RPBE//rev-vdW-DF2 run on the reaction Ru(Cp)* + H* → Ru* + CpH* on Ru(0001) (remark: this method puts whole depositions too far uphill) finished: reaction energy with each species adsorbed separately = 1.18 eV
r²SCAN+rVV10//rev-vdW-DF2 run on cyclo[CH(O)CHCHCHCHCH]* + * → cyclo[CCHCHCH(O)CHCH]* + H* over Mo(110) (remark: not checked against measurements) finished: reaction energy with each species adsorbed separately = 0.04 eV